Calculated properties

compound, space group, functional, E_form [eV atom⁻¹]
CsGeB3O7, Pna21, BEEF-vdW, -2.23
Ba6SbB3S12, #14, BEEF-vdW, -1.50
CsCeCdSe3, #63, DFT (PBEsol), -1.28
TmFeO3 (thulium orthoferrite), #62, PBE0, -2.81